First-principles data

a-InGaZnO4 at a low density of 4.75 g/cm³, O atom (bonded to 2 In and 1 Ga; 3.87 Å from the defect) at an O vacancy holding one H (charge +1; as H on metal; the missing O was bonded to 2 In and 1 Ga; nearest metals Ga at 1.8 Å, In at 2.3 Å, In at 2.4 Å, Ga at 3.3 Å and Zn at 3.4 Å)
functional: HSE06 on r2SCAN geometries
remark: such values missed their lab check; a learned potential made the glass
¹⁷O quadrupolar coupling constant C_Q: 5.26 MHz